DFT results

compound  system  theory  remark  direct multiphonon capture cross-section at 300 K (electron capture at charge -1) [cm²]
monoclinic hafnium oxide  Pd_Hf, net spin 1 μB at charge -1 and 0 μB at charge -2, in a metastable form at charge -2  r²SCAN + one-dimensional multiphonon theory with HSE06 coupling  a lower electronic state was found; such values missed their lab check badly, and real capture can be far faster  9.8e-20